Calculations on a sheet of Hf2SSe2Te with GGA-PBE (remark: doubtful) yield a work function φ of 5.02 eV.
Calculations on WMo3O12 (space group Pm, #6) (uniaxial strain ∥ [100]: -1%) with rVV10 yield an elastic strain energy of 0.659 meV/atom and a uniaxial normal stress (compression negative) of -1.680 GPa.
Calculations on InGaSSe (space group R3m, #160) (uniaxial strain ∥ [11-20]: +1.5%) with PBE+D3(BJ) yield a volume per atom of 25.4 Å³ per atom.
With MACE-MPA-0 (machine-learned potential), we obtain for Ga2AlN3 (space group P63mc, #186) a volume per atom of 11.4 Å³ per atom.